Intact adsorbed Ta(NMe2)5 on pristine am-InGaZnO$_4$ surface (coverage 0.86 per nm²) was studied in r²SCAN on r²SCAN+rVV10 geometries (remark: one small patch, and a learned potential made the glass; partly dissociated, with a bond stretched by over 18%; at best metastable, as a reacted form is lower; a bond of the surface opens), where its vacuum level (VL) shift due to the adsorbate, referenced to the adsorbate-free surface equals -1.31 eV.
Within r²SCAN on r²SCAN+rVV10 geometries, intact adsorbed SiCl2 on β-Si$_3$N$_4$(0001) slab terminated by 6.0 NH$_2$ and 6.0 NH per square nanometer of surface (coverage 0.67 per nm²) (remark: at best metastable, as a reacted form is lower) is found to have a vacuum level (VL) shift due to the adsorbate, referenced to the adsorbate-free surface of 1.27 eV.
The adsorbed product of the step Si-H* + Hf(NMe2)4 → Si-Hf(NMe2)3* + HNMe2 on 4H-SiC(0001) surface with each topmost Si atom capped by one H atom (coverage 1.02 per nm²) was studied in r²SCAN on r²SCAN+rVV10 geometries (remark: the product may have lower forms), where its vacuum level (VL) shift due to the adsorbate, referenced to the adsorbate-free surface equals -1.08 eV.
Within r²SCAN on r²SCAN+rVV10 geometries, intact adsorbed NH3 on α-cristobalite SiO$_2$(101) surface with 4.9 single silanol groups per nm² (coverage 0.61 per nm²) is found to have a vacuum level (VL) shift due to the adsorbate, referenced to the adsorbate-free surface of -0.37 eV.
Reacted AlMe3 (split into C2H6AlCl (with Cl from the slab, with no bond to the surface) and CH3 (on Si)) on Cl-terminated Si(111) (one Cl per top-layer Si atom) (coverage 0.87 per nm²) was studied in r²SCAN on r²SCAN+rVV10 geometries (remark: other products may be lower), where its vacuum level (VL) shift due to the adsorbate, referenced to the adsorbate-free surface equals -0.04 eV.
Within r²SCAN on r²SCAN+rVV10 geometries, the adsorbed product of the step O-H* + O-AlMeCl* → (O)2AlCl* + CH4 (earlier: AlMe2Cl monomer binds at O-H and loses Me as CH4) on (0001)-oriented α-Al$_2$O$_3$ with its surface hydroxylated to 15.3 bridging OH per nm² (coverage 0.73 per nm²) (remark: the product may have lower forms) is found to have a vacuum level (VL) shift due to the adsorbate, referenced to the adsorbate-free surface of 0.79 eV.
Intact adsorbed tBuCOOH on amorphous HfO$_2$ with a surface OH density of 6.7 nm⁻² (coverage 0.84 per nm²) was studied in r²SCAN on r²SCAN+rVV10 geometries (remark: one small patch, and a learned potential made the glass; at best metastable, as a reacted form is lower), where its vacuum level (VL) shift due to the adsorbate, referenced to the adsorbate-free surface equals -0.27 eV.
Reacted HfCl4 (split into Cl3Hf (on F, O and Zn) and Cl (on Zn)) on fluorinated wurtzite ZnO(10-10), with 11.9 F per nm² (coverage 0.75 per nm²) was studied in r²SCAN on r²SCAN+rVV10 geometries (remark: the surface is metastable, as it has a lower form; other products may be lower), where its vacuum level (VL) shift due to the adsorbate, referenced to the adsorbate-free surface equals -0.16 eV.